Computed values

A sheet of SrGe2I6 (C2/m) (2 layers) was studied in LDA, where its valence band maximum below the vacuum level equals 6.3 eV. Within HSE06, CrAlF6(11-20) (R-3, no. 148) (5.0 Å thick film) is found to have a valence band maximum below the vacuum level of 10.1 eV. CsHg2InSe4(0 0 1) (I222, no. 23) (13.8 Å thick film) was studied in SOGGA, where its valence band maximum below the vacuum level equals 5.6 eV. Within PBEsol+D3(BJ), a sheet of InGaSeTe (remark: doubtful) is found to have a valence band maximum below the vacuum level of 5.3 eV. The (100) surface of K2NiF4-type Ca2SiO4 (I4/mmm) (8.9 Å film) was studied in r2SCAN+D3(BJ), where its valence band maximum below the vacuum level equals 4.2 eV. Within EV93, a 2D slab of In7GaSe5S3 (remark: doubtful) is found to have a valence band maximum below the vacuum level of 5.7 eV. Within HLE16, In5P4As(1 0 0) (I-4, no. 82) (18.7 Å thick film) is found to have a valence band maximum below the vacuum level of 5.4 eV. In2SeS(1 0 0) (Pmn21, no. 31) (10.1 Å thick film) was studied in HISS+SOC, where its valence band maximum below the vacuum level equals 6.3 eV. PdSeI2(1 1 0) (P-1, no. 2) (10.7 Å thick film) was studied in r2SCAN, where its valence band maximum below the vacuum level equals 5.9 eV. Within r2SCAN+D3(BJ), a 2D slab of NbS2F2 (P-1, no. 2) (1 ML) is found to have a valence band maximum below the vacuum level of 5.7 eV. A slab model of the (010) surface of CaInBr3 (film thickness ~14 Å) was studied in PBEsol, where its valence band maximum below the vacuum level equals 5.7 eV. A sheet of PbO (Pnma) (1 layer) was studied in BEEF-vdW, where its valence band maximum below the vacuum level equals 5.0 eV.